r2SCAN+rVV10 run on silicon (111) surface terminated with one OH group per outermost atom, band of the Si-O stretch of O bonded to Mo and Si (mixed with the Mo-O stretch of O bonded to Mo and Si; motion of the slab's own bonds; one mode per cell) at the reacting site after the step O-H* + MoO2Cl2 → O-MoO2Cl* + HCl, 1.2 nm² cell (remark: an idealized termination; the product may have lower forms) finished: ν̃_harm = 506 cm-1, ν̃_harm with H replaced by ²H = 505 cm-1
GGA-PBEsol run on OH/H-terminated GaN(10-10) (one OH on each surface Ga, one H on each surface N), band of the Ga-O stretch of OH bonded to Ga (mixed with the antisymmetric Ga-N stretch of NH bonded to three Ga; 6 modes per cell), 1.0 nm² cell finished: intensity-weighted average harmonic wavenumber = 622 cm-1